First-principles data

amorphous InGaZnO4 of low density (5.24 g/cm³), O atom (neighbours In at 2.07 Å (which has 5 O), In at 2.13 Å (6 O), In at 2.15 Å (5 O)), defect-free, quenched sample 6, 1 eV broadening, energy scale calibrated to ZnO's measured peak | r²SCAN with a full core hole (remark: not checked against measurements; a learned potential made the glass) | O K-edge absorption cross section at the 1st of 5 peaks: 0.98 Mb | absolute height of the 2nd of 5 peaks in the oxygen K-edge absorption spectrum: 0.67 Mb | O K-edge XANES peak cross-section (peak 3 of 5): 0.71 Mb | O K-edge XAS peak cross-section (peak 4 of 5): 0.59 Mb | O K-edge XAS peak cross-section (peak 5 of 5): 0.40 Mb
Ca impurity at the Σ9 (114)[1$\bar{1}$0] symmetric tilt grain boundary in body-centered cubic Mo, most favorable segregation site, 1 solute per 0.84 nm² | r2SCAN meta-GGA | closest Ca-Mo separation at the solute atom: 2.87 Å | Bader partial charge of the Ca impurity atom: 1.24 e | V$_{Vor}$(Ca solute): 20.9 Å^3
the reaction Ir(EtCp)(cod)* → Ir(cyclo[CH2CH2CHCHCH2CHCHCH])(EtCp)* + H* on Ir(100), cod: 1,5-cyclooctadiene | harmonic transition-state theory on optB88-vdW//rev-vdW-DF2 (remark: the same calculation in rev-vdW-DF2 missed its lab check on barriers) | 200 °C forward rate constant, log10(k/s⁻¹): 8.2 | 300 °C forward rate constant, log10(k/s⁻¹): 9.0 | 400 °C forward rate constant, log10(k/s⁻¹): 9.6 | log10 γ at 300 °C, γ = reaction probability per gas-surface collision: 0.0
clean (001) surface of silicon with 2×1 periodicity, reaction GeH3CH3(g) → GeH2CH3* + H* (dissociative adsorption) at facing atoms of two dimer rows (bare Si and bare Si), periodic surface cell, 2.36 nm² | RPBE//r²SCAN+rVV10 (remark: not checked against measurements) | ΔE$_{ads}$ before reaction (negative if bound): 0.01 eV
zinc-blende CdTe, Pd-on-Cd substitution, total magnetization (μB): 2 for q = 0, 1 for q = -1 | DD-r²SCAN (remark: such values missed their lab check) | ΔE$_{rel}$ at q = 0, initial geometry q = -1: 0.20 eV | Huang–Rhys S of the final charge state 0 after a vertical transition at the geometry of charge state -1: 25 | ħΩ (charge 0, 0/-1 configuration coordinate): 7 meV | ΔE$_{rel}$ at q = -1, initial geometry q = 0: 0.20 eV | Huang–Rhys S of the final charge state -1 after a vertical transition at the geometry of charge state 0: 26 | ħΩ (charge -1, 0/-1 configuration coordinate): 7 meV
hafnium oxide HfO$_2$ (Pca2$_1$, orthorhombic), complex formed by a F-on-O substitution and a Zr-on-Hf substitution, most stable geometry for each charge state | HSE06 hybrid DFT (remark: not checked against measurements) | (+1/0) level relative to the valence band maximum: 5.31 eV | pressure coefficient of the energy separation from the VBM up to the (+1/0) level: 15 meV/GPa | pressure coefficient of E$_C$ − ε(+1/0): -6 meV/GPa
MgO (Fm-3m), Ge on Mg's site, net spin 0 μB at charge +2 and 1 μB at charge +1 | r²SCAN + one-dimensional multiphonon theory with HSE06 coupling (remark: one charge is never the lowest (negative U); from an extrapolated curve; near or past the s-wave limit, so it only shows fast capture; such values missed their lab check badly, and real capture can be far faster) | electron-capture cross section of the +2 charge state at room temperature, direct multiphonon process: 4.8e-12 cm²
amorphous In-Ga-Zn oxide (In:Ga:Zn = 2:1:3), O atom (bonded to 2 In and 2 Zn; 2.38 Å from the defect) at an O vacancy holding two H (charge 0; as two H on metals; the missing O was bonded to 4 In; nearest metals In at 2.2 Å, In at 2.3 Å, In at 2.4 Å, In at 2.8 Å and Zn at 3.0 Å) | r2SCAN meta-GGA (remark: such values missed their lab check; a learned potential made the glass) | ¹⁷O quadrupole coupling C_Q (eQV_zz/h): 2.50 MHz | quadrupolar asymmetry: 0.55
B-Ta$_2$O$_5$, B-on-O substitution, 8f site, 2-fold Ta coordination, ⟨d⟩ = 1.92 Å | r²SCAN with HSE06 band edges (remark: a further charge may be stable) | highest stable charge state: 5 e
Ga-Zn-O in the amorphous phase (Ga:Zn at. ratio 5:1), O atom (bonded to 3 Ga; 2.85 Å from the defect) at an O vacancy (charge +2; the missing O was bonded to 3 Ga; nearest metals Ga at 2.2 Å, Ga at 2.3 Å, Ga at 2.4 Å, Ga at 2.9 Å and Ga at 3.3 Å) | LAK on r²SCAN geometries (remark: such values missed their lab check; a learned potential made the glass) | ¹⁷O quadrupole coupling C_Q (eQV_zz/h): 6.18 MHz
β-Si3N4 (P63/m), P on Si's site next to a vacancy of N, on the N site with 3 Si neighbours at a mean 1.74 Å, net spin 1 μB at charge -1 and 0 μB at charge -2 | HISS (remark: one charge is never the lowest (negative U); the carrier changes its orbital on the way; such barriers missed their lab check, and real ones can be far lower) | classical electron trapping barrier from configuration-coordinate potential energy curves, defect charge -1 before capture: 0.05 eV | activation barrier for capture of an electron at charge -1, Marcus model: 0.02 eV
hydroxylated alpha-phase Al$_2$O$_3$ (0001) with 15.3 × 10¹⁴ bridging OH groups per cm², C atom (in a molecule with no bond to the surface; bonded to 3 H and C; one of 6 alike) of intact adsorbed Ir(acac)3, adsorption density 0.73 nm⁻² | HSE06 ΔSCF on r²SCAN+rVV10 geometries (remark: not checked against measurements) | core-level C 1s binding-energy shift (relative to C bonded to 3 H and C in gaseous Ir(acac)3): -0.84 eV